At the PBEsol level, CaAu5 in P6/mmm shows a V/N of 20.1 Å³/atom.
At the r2SCAN+rVV10 level, RbBrF2 in C2/m shows a formation energy of -1.90 eV/atom.
According to r2SCAN+rVV10, SnHgLi₂Te₄ in I4̄2m, no. 121 has a formation energy of -0.55 eV/atom.
According to HSE06 with spin-orbit coupling, Rb3NaPb4O6 in R3 has a uniaxial spin fraction at the CB edge (HSE06) of 58 %, a HSE06 spin splitting at the conduction band minimum of 76 meV, an energy gap Eg from the HSE06 hybrid functional with spin–orbit interaction of 1.87 eV, a VB-edge spin splitting Δv from HSE06 of 0.000 meV, a CBM Rashba splitting coefficient calculated with HSE06 of 0.90 eV Å and an αR (VBM, HSE06) of 0.02 eV Å.
According to r2SCAN, Cu2CoRhO4 in C2/m has a magnetization M of 0.00 μB/atom.
According to r2SCAN+rVV10, Nb₃Te in Pm3̄n, no. 223 has a magnetization M of 0.00 μB/atom.
At the r2SCAN, from the optical spectrum level, Sn₂PdLi₂ in I4₁/amd, no. 141 shows a Drude plasma frequency of 5.72 eV.
At the r2SCAN+rVV10 level, K2TlCl3 in Cmmm shows a magnetization M of 0.00 μB/atom.
According to r2SCAN+rVV10, K4HfTe3Cl2 in Cmcm (remark: without LO-TO splitting) has a top zone-centre optical mode of 173 cm⁻¹.
According to r2SCAN+rVV10, CsSeO2F in P21/m has a V/N of 21.8 Å³/atom.
At the r2SCAN level, Ru₃NbH in Pm3̄m, no. 221 shows an intraband plasma energy at the r2SCAN level of 7.05 eV, an electrical resistivity of a square nanowire 8 nm wide at room temperature (r2SCAN) of 19.9 μΩ·cm, a ρph(77 K) from Ziman's formula with r2SCAN of 1.47 μΩ·cm, a phonon-limited (1/ρ)(dρ/dT) at room temperature from r2SCAN of 0.381 % per K, a Drude relaxation time at room temperature (r2SCAN) of 8.6 fs and a ρ_max/ρ_min over crystal directions in r2SCAN of 1.
According to r2SCAN, BaCs₂F₄ in Cmmm, no. 65 has a magnetization M of 0.00 μB/atom.
According to r2SCAN, Gd₃NF₆ in Imm2, no. 44 (remark: the magnetic order is undecided) has a magnetization M of 0.70 μB/atom.
According to r2SCAN+rVV10, Mg₂CuI₅ in Cmcm, no. 63 has a formation energy of -0.93 eV/atom.
At the r2SCAN, of the electrons alone, at long wavelengths level, Li₅NBr₂ in Immm, no. 71 shows a real part of the refractive index of 1.857 and a linear birefringence of 0.027.
According to a learned potential, harmonic, on a structure that the potential relaxed and DFT didn't, Ni₃Zr₃Sb₄ in I4̄3d, no. 220 (element: Sb) has a lowest Γ-point optical phonon frequency from a machine-learned potential (negative if imaginary) of 95 cm⁻¹, an ω_max(Γ) (MLIP, no LO-TO splitting) of 287 cm⁻¹, a MLIP-predicted frequency of the softest cell-doubling mode (negative for an unstable mode) of 67 cm⁻¹, a largest imaginary phonon frequency from a machine-learning potential (given as negative, 0 if none) of 0 cm⁻¹, a maximum phonon frequency (machine-learning potential) of 288 cm⁻¹ and a ⟨ωph⟩ (ML potential) of 166 cm⁻¹.
At the r2SCAN level, Nb12AlSiSb2 in Fm-3 shows an Allen-Dynes logarithmic average frequency ωln calculated with the r2SCAN functional of 17.7 meV, a λL (clean limit, r2SCAN) of 106 nm, a coherence length ξ of the defect-free superconductor calculated with the r2SCAN functional of 7 nm, a superconducting gap variation over the Fermi surface (r2SCAN) of 35 % and a r2SCAN-calculated λ × mean-squared phonon energy of 454 meV².
According to r2SCAN, LuBa₃Sb₂O₉ in C2/m, no. 12 has a theoretical density of 7.27 g/cm^3, a ΔE vs. competing phases of 22 meV per atom and a cohesive energy of 5.44 eV/atom.
According to r2SCAN+rVV10, HfLiS₂ in R3̄m, no. 166 has a lowest of the three principal plasma energies of 1.90 eV, a fraction of incident solar radiation absorbed by a flat surface of 54 %, a quasi-static Q_LSPR (−ε1/ε2) at 633 nm of 0.00 and a 633 nm reflectivity of 38 %.
According to r2SCAN+rVV10, BiCuHgS3 in Pc has a calculated direct gap Eg^dir of 0.86 eV.
At the r2SCAN level, TiLaSbO₆ in P312, no. 149 (window: 600 1400) shows a position of the strongest Raman peak between 600 and 1400 cm⁻¹ of 680 cm⁻¹, an absolute Raman efficiency of the dominant line in the 600–1400 cm⁻¹ window of 302.9 10⁻⁹ per cm and steradian, a total Raman scattering efficiency in the 600–1400 cm⁻¹ range (excluding LO modes) of 438.0 10⁻⁹ per cm and steradian, an integrated intensity of the strongest Raman peak between 600 and 1400 cm⁻¹ relative to the whole spectrum of 40 % and a maximum zone-center phonon frequency without the nonanalytic correction of 680 cm⁻¹.
At the Boltzmann equation in PET-MAD, on a structure that the potential relaxed and DFT didn't level, GaZnNaN₂ in P3m1, no. 156 (temperature: 300) shows a mean lattice thermal conductivity κL at room temperature (BTE, machine learning potential) of 9.24 W/mK, a largest principal value of the lattice thermal conductivity tensor at room temperature (machine learning interatomic potential, phonon BTE) of 11.75 W/mK, a LTC in the most thermally resistive direction at room temperature from the phonon Boltzmann equation with MLIP force constants of 4.22 W/mK, a MLIP-based Boltzmann-transport lattice thermal conductivity anisotropy (highest/lowest direction) at room temperature of 2.79, a direction-averaged LTC in the isotopically pure limit at room temperature (MLP-based phonon BTE) of 9.40 W/mK and a MLIP-BTE average phonon linewidth normalized by frequency at room temperature of 1.7 %.
According to r2SCAN, InLu₂Li in Fm3̄m, no. 225 has a magnetization M of 0.00 μB/atom.
According to r2SCAN, MnYH₈ in I4̄m2, no. 119 has a maximum zone-center phonon frequency without the nonanalytic correction of 2006 cm⁻¹ and a frequency of the lowest-lying optical mode of -126 cm⁻¹.
At the r2SCAN+rVV10 level, Ga₂K₂Sb₂O₇ in P3̄, no. 147 shows a formation energy of -1.88 eV/atom.
According to PBEsol, Li₄BH₄Cl₃ in Cc, no. 9 has a magnetization M of 0.00 μB/atom.
According to r2SCAN, averaged at 300 K, Ba2TiSnO6 in Fm-3m has a mean hole effective mass mh* of 1.905 m0.
According to r2SCAN+rVV10, BrF₅ in Cmc2₁, no. 36 has a V/N of 14.3 Å³/atom.
At the r2SCAN level, LaGa2 in P6/mmm shows a theoretical density of 6.43 g/cm^3 and a total density of states (TDOS) at EF of 0.45 per eV per atom.
According to r2SCAN+rVV10, SrO₂ in Immm, no. 71 has a theoretical density of 4.41 g/cm^3 and a cohesive energy of 4.68 eV/atom. As measured, SrO2 (I4/mmm) has a density of 4.78 g/cm³.
According to r2SCAN+rVV10, Rb₂Se₂S in Cmc2₁, no. 36 has a theoretical density of 3.69 g/cm^3, a ΔE vs. competing phases of 32 meV per atom and a cohesive energy of 2.97 eV/atom.
At the r2SCAN level, K2PtAs2S6 in P-3 shows a magnetization M of 0.00 μB/atom.